DFT results

DFT-r2SCAN run on monoclinic C3 Hf4 S3 Sc2 in #15 finished: volume = 15.0 Å3/atom
r²SCAN+rVV10 run on monoclinic Ca1 La2 Se4 Y1 in #10 finished: second-order elastic constant C46 = 26.3 GPa